Simulation summary

- SiH₃F adsorbed on the Si/Ti termination of Ti₅Si₃(0001): rev-vdW-DF2 (remark: the program warned about an electronic state) zero-point energy change on adsorption 0.01 eV, work function change on adsorption (one adsorbate per 1.44 nm²) 0.47 eV, highest harmonic wavenumber of the adsorbate 1459 cm-1